Computed values

We ran r2SCAN meta-GGA on cubic NbMnRuIr in No. 216 and found that its colour CIELAB (L*) is 81, its colour CIELAB (a*) is -4, its colour CIELAB (b*) is -1 and its colour CIELAB (C*) is 4.
When orthorhombic Ca5In2Si2 in No. 64 is calculated with r2SCAN meta-GGA, the reflectance (450 nm) is 55 %, the reflectance (550 nm) is 42 %, the reflectance (633 nm) is 45 % and the reflectance (650 nm) is 45 %.